First-principles data

In experiments on TiO2 (rutile, P42/mnm), the mean surface energy is 2.2 J/m² (calorimetry). At the r²SCAN level, the (100) titanium dioxide-B surface (11.5 Å film) shows a surface energy γ of 0.88 J/m2.

According to PET-MAD-S 1.6 (machine-learned potential), the (110) rock-salt indium nitride surface (9.8 Å film) has a surface energy γ of 1.80 J/m2.

At the GGA-PBE level, the (111) antifluorite rubidium sulfide surface (4.5 Å film) shows a surface energy γ of 0.15 J/m2.

According to GGA-PBEsol, the (11-20) surface of Tl3AsSe3 (R3m) (9.8 Å film) has a surface energy γ of 0.26 J/m2.